Calculated properties

compound & space group & case & theory & remark & result & measured \\
\hline
RuNiAl$_{6}$(11-20) & #187 & d$_{slab}$ = 10.4 Å & DFT-PBE & - & D(E) averaged from about 0.2 eV below to about 0.2 eV above E$_{F}$ 0.309 states/eV per atom & - \\
TiTaCN & R3m & Sb substituting for Ta, 1 in 7 & r2SCAN+D3(BJ)-ATM & - & D(E) averaged from about 0.4 eV below to about 0.4 eV above E$_{F}$ 0.303 states/eV per atom & - \\
InGaCdO$_{4}$ & #160 & neutral O vacancy (VO) (next to 1 Cd and 3 In), 28 atoms per supercell & DFT-PBEsol & - & mean outward displacement of first-shell atoms from the defect site -0.090 Å; largest host-atom relaxation distance 0.410 Å & - \\
LiH & Fm-3m & - & DFT-PBEsol & doubtful & average nearest-neighbor distance 2.000 Å; min. internuclear distance 2.000 Å & - \\
Sn$_{2}$GePb & #5 & - & DFT-PBEsol & - & D(E) averaged from about 0.4 eV below to about 0.4 eV above E$_{F}$ 0.206 states/eV per atom & - \\
ZnSnAsSb & R3m & neutral As vacancy, 28-atom cell, from the pure elements & DFT-PBEsol & - & formation enthalpy 1.26 eV & - \\
Ga$_{2}$BSb$_{3}$ & #9 & - & HSEsol & - & calculated band gap 0.89 eV & - \\
Ru4GeSi3 & R3 & neutral Ru vacancy (next to 2 Ge, 6 Ru and 5 Si), 32-atom cell, from the pure elements & PET-MAD-S 1.6 (machine-learned potential) & - & formation enthalpy 1.42 eV & - \\
YNi$_{2}$Rh$_{3}$ & #65 & - & DFT-PBEsol & - & mean separation ⟨d⟩ between rhodium and its 6 closest neighbors 2.543 Å & - \\
IrMn & P4/mmm & (110) surface, 9.2 Å film & PET-OMat-S (machine-learned potential) & - & surface energy σ 2.46 J m-2 & - \\
1T-SnSe$_{2}$ & #164 & 2D form, 2L & GLLB-SC & - & calculated band gap 1.34 eV & bulk SnSe2 (CdI2 type (C6), P-3m1): band gap = 1.0 eV (indirect) \\
TiW4 & C2/m & (100) surface, 12.8 Å film & PW91 & - & D(E) averaged from about 0.2 eV below to about 0.2 eV above E$_{F}$ 0.710 states/eV per atom & - \\
W$_{2}$MoN$_{3}$ & #187 & neutral B in an interstitial position (B$_{\mathrm{i}}$), biaxial ε$_{∥}$ = +2% on (0001), 24 atoms/cell & r2SCAN+SOC & - & D(E) averaged from about 0.4 eV below to about 0.4 eV above E$_{F}$ 0.373 states/eV per atom & - \\
CuZn$_{2}$AlSe$_{4}$ & #121 & substitutional Cd on the Al site (CdAl), site fraction 1/4 & DFT-PBEsol & doubtful & total spin magnetic moment of the cell 0.150 Bohr magnetons; largest on-site spin moment 0.027 Bohr magnetons & - \\
In2PAs & I-42d & (110) surface, 8.4 Å film & DFT-PBEsol & - & CBM depth below vacuum 4.02 eV & - \\
AgAlTe$_{2}$(110) & #122 & d$_{slab}$ = 13.2 Å & PET-MAD-S 1.6+D3(BJ) (machine-learned potential) & - & surface energy σ 0.46 J m-2 & - \\
Ga$_{4}$Al$_{2}$P$_{5}$As & #8 & substitutional Sn on the Ga site (SnGa) (site 1 of 4), 8.33% Sn doping & DFT-PBEsol & - & calculated largest eigenvalue gap in the neighborhood of the Fermi level 0.910 eV; calculated electronic gap between occupied and empty levels 0.000 eV & - \\
CoNiB(110) & #69 & d$_{slab}$ = 3.6 Å & DFT-PBE & - & average nearest-neighbor distance 1.944 Å; slab thickness between the outermost nuclei 2.543 Å; min. internuclear distance 1.841 Å & - \\
GaAlN2 & P3m1 & neutral Ga vacancy, 36-atom cell & HSE06@PBE & - & calculated largest eigenvalue gap in the neighborhood of the Fermi level 1.878 eV; calculated electronic gap between occupied and empty levels 0.620 eV; total spin magnetic moment of the cell 3 Bohr magnetons; largest on-site spin moment 0.230 Bohr magnetons & - \\
Fe$_{2}$CoMn$_{2}$ & #107 & neutral Mn vacancy (VMn) (next to 8 Fe), 25 atoms per supercell & DFT-PBEsol & - & D(E) averaged from about 0.4 eV below to about 0.4 eV above E$_{F}$ 1.271 states/eV per atom; spin polarization near E$_{F}$ 34.17 %; total spin magnetic moment of the cell 42.25 Bohr magnetons; largest on-site spin moment 2.487 Bohr magnetons & - \\
L12 PdCu$_{3}$(111) & #221 & d$_{slab}$ = 4.3 Å & DFT (LDA) & - & D(E) averaged from about 0.2 eV below to about 0.2 eV above E$_{F}$ 0.434 states/eV per atom & - \\
TiSi & #65 & - & DFT (r2SCAN) & - & D(E) averaged from about 0.4 eV below to about 0.4 eV above E$_{F}$ 0.547 states/eV per atom & - \\
ZnSiN2 & R3m & (11-20) surface, 9.1 Å film & DFT (LDA) & - & surface energy σ 1.42 J m-2 & - \\
InNbO4 & P2/c & - & DFT (LDA) & - & E$_{f}$ -2.63 eV per atom & - \\
LiPtF$_{6}$ & #148 & substitutional Sb on the Pt site (SbPt), site fraction 1/4 & DFT-PBEsol & - & substitution energy -5.13 eV & - \\
ordered PdSi$_{0.25}$Ge$_{0.75}$ & #11 & - & revPBE & doubtful: it includes the strain energy of another functional's geometry & E$_{f}$ -0.43 eV per atom & - \\
SnGeSb$_{2}$Te$_{5}$(010) & #8 & d$_{slab}$ = 6.1 Å & r2SCAN+rVV10 & - & ionization potential (IP) 4.47 eV & - \\
Cu3Sn2Bi & P-3m1 & - & LAK & - & D(E) averaged from about 0.4 eV below to about 0.4 eV above E$_{F}$ 0.388 states/eV per atom & - \\
ordered In$_{0.5}$Al$_{0.5}$Sb & #160 & - & DFT (r2SCAN) & - & unit-cell parameter a 4.499 Å; unit cell dimension c 22.06 Å & - \\
cubic SrTiO$_{3}$ & #221 & neutral O vacancy (VO), 40-atom supercell, referenced to the pure elements & DFT-PBE & doubtful: it includes the strain energy of another functional's geometry & formation enthalpy 5.29 eV & - \\
ordered InSe$_{0.5}$S$_{0.5}$ & #160 & 2D form, 1L & DFT-PBE & doubtful: it includes the strain energy of another functional's geometry & E$_{f}$ -0.53 eV per atom & - \\
Ta$_{4}$C$_{3}$ & #160 & neutral Ta vacancy (VTa) (site 1 of 4), C-rich case, periodic cell with 28 atoms & MACE-MPA-0 (machine-learned potential) & - & formation enthalpy 3.24 eV & - \\